Computed values

r2SCAN run on Ho5PS4 (space group No. 87) finished: volume = 20.9 Å³/atom
r2SCAN, intrinsic part, bands filled at 300 K run on Pd5Au2 (space group C2/c) (remark: without its moments) finished: spin Hall conductivity in r2SCAN with the spin along its own flow = 415 ħ/e S/cm, spin Hall conductivity in r2SCAN = 893 ħ/e S/cm
BSE on r2SCAN run on benitoite-type BaSi4O9 finished: linear dichroism of the O K edge = 0.978 Mb, depth of the O K edge's first peak under the conduction band by the Bethe-Salpeter equation = -0.1 eV
r2SCAN run on ZrCoSi (space group No. 62) finished: bulk modulus = 165 GPa
r2SCAN+rVV10 run on ScInSn (space group No. 63) finished: shear modulus = 44 GPa, Young's modulus = 109 GPa
Boltzmann equation in r2SCAN, with Ga's mass set to 27 run on Ga6MoO12 (space group R-3), temperature: 300, mass of: Ga, mass: 27.0 finished: share of the lattice thermal conductivity that is tunnelling between modes at 300 K by the Boltzmann equation in r2SCAN, with one element's mass changed = 38.52 %, share of the heat-carrying phonons' scattering that is by four-phonon collisions at 300 K by the Boltzmann equation in r2SCAN, with one element's mass changed = 6.3 %, free path beyond which half of the heat is carried at 300 K by the Boltzmann equation in r2SCAN, with one element's mass changed = 12.3 nm, lattice thermal conductivity along a at 300 K by the Boltzmann equation in r2SCAN, with one element's mass changed = 3.55 W/(m K), lattice thermal conductivity along b at 300 K by the Boltzmann equation in r2SCAN, with one element's mass changed = 3.55 W/(m K), lattice thermal conductivity along c at 300 K by the Boltzmann equation in r2SCAN, with one element's mass changed = 3.99 W/(m K)
r2SCAN+rVV10 run on CsSbSe2 (space group P21/c) finished: bulk modulus = 19 GPa
r2SCAN with the coupling to phonons run on Sc3CO2 (space group No. 71) finished: Sommerfeld coefficient γ in r2SCAN = 3.98 mJ/(mol K²)
r2SCAN+rVV10 run on AuSb3 (space group No. 166), (10-14) surface finished: surface energy = 0.53 J/m2
r2SCAN+U run on CuV4O11 (space group No. 8) finished: energy of formation = -2.09 eV/atom
G0W0@HSE06 run on chalcopyrite ZnSiAs2, start: HSE06 finished: least direct gap by G0W0 from HSE06 = 2.07 eV, excess of the least direct gap over the band gap by G0W0 from HSE06 = 0.00 eV; vs lab value: smallest direct gap = 2.12 eV (300 K, reflectance spectra)
HSE06 run on NaTmGeO4 (space group No. 62) (remark: 4f levels left out) finished: calculated least direct gap = 5.67 eV, calculated band gap with spin-orbit coupling = 5.55 eV